Calculated properties

At the r2SCAN+U, of the electrons alone, at long wavelengths level, strontium rhodium vanadium oxide (Sr2RhVO6) in #87 shows a birefringence Δn of 0.021 and a RI of 3.260. According to r2SCAN, of the electrons alone, at long wavelengths, barium zinc oxide (BaZn3O4) in #36 has a birefringence Δn of 0.023 and a RI of 2.047. At the r2SCAN, of the electrons alone, at long wavelengths level, wurtzite MgS shows a birefringence Δn of 0.023 and a RI of 1.938. In experiments on MgS (Fm-3m), the refractive index is 2.271 (at 589 nm, 298 K). At the r2SCANh, of the electrons alone, at long wavelengths level, Sr2Si(CN2)4 in #121 shows a birefringence Δn of 0.362 and a RI of 1.745. At the HSE06, on the structure from r2SCAN, of the electrons alone, at long wavelengths level, tantalum molybdenum oxide (Ta2MoO6) in #136 shows a birefringence Δn of 1.072 and a RI of 2.817. At the r2SCANh, of the electrons alone, at long wavelengths level, lithium niobium molybdenum oxide (LiNbMoO6) in #60 shows a birefringence Δn of 0.247 and a RI of 2.135. According to r2SCANh, of the electrons alone, at long wavelengths, zinc tantalum oxide (ZnTa2O6) in #137 has a birefringence Δn of 0.074 and a RI of 2.217. At the r2SCANh, of the electrons alone, at long wavelengths level, cubic SnWO4 shows a birefringence Δn of 0.000 and a RI of 1.967. At the r2SCAN, of the electrons alone, at long wavelengths level, SiO2 in P-62c shows a birefringence Δn of 0.023 and a RI of 1.365. When SiO2 (quartz, P3121) is measured, the size of the birefringence is 0.009 (amethyst quartz) and the refractive index is 1.544 (at 589 nm, birefringent). At the r2SCAN, of the electrons alone, at long wavelengths level, BaLaScZrO6 in #7 shows a birefringence Δn of 0.022 and a RI of 2.137. At the HSE06, on the structure from r2SCAN+U, of the electrons alone, at long wavelengths level, AlMoO2(OH)2 in #4 shows a birefringence Δn of 0.044 and a RI of 1.984. At the r2SCANh, of the electrons alone, at long wavelengths level, magnesium titanium molybdenum oxide (MgTiMoO6) in #143 shows a birefringence Δn of 0.449 and a RI of 2.139.